Calculated properties

cubic HfSi (space group F-43m, #216); HSE06 (remark: doubtful: it includes the strain energy of another functional's geometry); energy relative to the Cmcm structure: 1382 meV/atom
cubic MgSO4 (space group F-43m, #216); r2SCAN+D4 (remark: doubtful: it includes the strain energy of another functional's geometry); energy relative to the Cmcm structure: 104.1 meV/atom
cubic ZrSi (space group Pm-3m, #221); HSE06 (remark: doubtful: it includes the strain energy of another functional's geometry); energy relative to the Cmcm structure: 731.1 meV/atom
NbSi (space group P213); OFR2 (remark: doubtful: it includes the strain energy of another functional's geometry); energy relative to the Cmcm structure: 105.3 meV/atom
wolframite-type MgMoO4; r2SCAN (remark: doubtful: it includes the strain energy of another functional's geometry); energy relative to the Cmcm structure: -7.76 meV/atom
orthorhombic NiB (space group Pnma, #62); WC (remark: doubtful: it includes the strain energy of another functional's geometry); energy relative to the Cmcm structure: 3.38 meV/atom
orthorhombic CoB (space group Pnma, #62); TM (remark: doubtful: it includes the strain energy of another functional's geometry); energy relative to the Cmcm structure: -23.52 meV/atom
orthorhombic ZrSi2 (space group Cmmm, #65); MACE-MPA-0 (machine-learned potential); energy relative to the Cmcm structure: 116.1 meV/atom
cristobalite-type AlPO4 (space group I-4, #82); LDA; energy relative to the Cmcm structure: 14.67 meV/atom
InVO4-V; LDA (VWN) (remark: doubtful: it includes the strain energy of another functional's geometry); energy relative to the Cmcm structure: 4.45 meV/atom
tetragonal MgSeO4 (space group I-4, #82); HSE06 (remark: doubtful: it includes the strain energy of another functional's geometry); energy relative to the Cmcm structure: 23.51 meV/atom
VB (space group Pnma); RPA@r2SCAN; energy relative to the Cmcm structure: 5.00 meV/atom